| Crystal | Symmetry | Case | Theory | Remark | net magnetization [Bohr magnetons per atom] | measured |
|---|---|---|---|---|---|---|
| trigonal Co1 Ni2 (0001) | P-3m1, trigonal | 6.0 Å film | DFT (LDA) | - | 1.05 | - |
| orthorhombic As2 Fe1 Li2 Mn1 O8 | Pmc2₁, orthorhombic | - | PBE+U | not the ground state | 0.64 | - |
| monoclinic Cl2 H4 Mn1 O2 | C2/m, monoclinic | - | DFT-PBE | - | 0.56 | - |
| monoclinic Co4 Fe1 | C2/m, monoclinic | - | DFT-PBEsol | - | 1.77 | Fe0.2Co0.8 (alloy): saturation moment per atom 1.95 μB |
| trigonal Mn1 Sb2 Si1 (11-20) | P3m1, trigonal | 6.0 Å film | DFT-PBEsol | - | 0.91 | - |
| orthorhombic CoTe₂ (001) | - | 3.9 Å film | DFT-PBE | doubtful | 0.00 | - |
| AlB2-type CrB2 | P6/mmm | - | optB86b-vdW | - | 0.21 | - |
| monoclinic S2 Se2 Sn1 V1 | Pm, monoclinic | nanosheet, 1 layer | PBE+D3(BJ) | - | 0.14 | - |
| CeB2C2 | P4/mbm | - | LAK | - | 0.21 | - |
| rhombohedral Co1 Fe1 (11-20) | R-3m, rhombohedral | 5.1 Å film | DFT-PBE | - | 2.25 | - |
| K4PtNi | R-3m | (11-20) surface, 8.0 Å film | DFT-PBEsol | doubtful: the smearing may have much effect on the result | 0.02 | - |
| monoclinic Dy1 Nb1 O4 | P2/c, monoclinic | - | hybrid DFT (HSE06) | - | 0.83 | - |
| CoPdNi | - | (11-20) film, about 8 Å thick, with Pt for the outermost Pd | DFT (r2SCAN) | - | 1.04 | - |
| cubic Fe1 Ni1 | Pm-3m, cubic | - | DFT (LDA) | - | 1.70 | Fe0.5Ni0.5 (alloy, Fm-3m): saturation moment per atom 1.56 μB (single crystal, 300 K, disordered, volume magnetization) |
| As1 Fe1 Te3 | - | nanosheet | DFT-PBE | - | 0.15 | - |
| Al2 Co1 Ni1 | - | (110) surface slab, about 10 Å thick | DFT (LDA) | - | 0.01 | - |
| TiO | - | (11-20) film, about 8 Å thick, with Co for the outermost Ti | rVV10 | - | 0.22 | - |
| L10-ordered MnGa | - | - | PBE+rVV10L | - | 1.25 | - |
| monoclinic Bi2 Fe2 O12 Pb2 Ti1 Zr1 | C2, monoclinic | - | DFT (r2SCAN) | not the ground state | 0.50 | - |
| face-centered cubic Co | - | - | DFT-PBEsol | - | 1.68 | saturation moment per atom 1.751 μB (fcc, extrapolated from measurements above the hcp-fcc transformation) |
| orthorhombic Co1 Fe2 Mn1 (010) | Imm2, orthorhombic | 8.1 Å film | DFT (r2SCAN) | - | 2.72 | - |
| rhombohedral Al1 Co1 (10-10) | R-3m, rhombohedral | 4.6 Å film | DFT-PBE | - | 0.40 | - |
| Li2MnCoAs2 | P-4m2 | (001) surface, 6.2 Å film | DFT-PBE | doubtful | 0.23 | - |
| monoclinic Ca2 Mn1 O8 Ti2 (110) | C2/m, monoclinic | 10.4 Å film | optB88-vdW | - | 0.23 | - |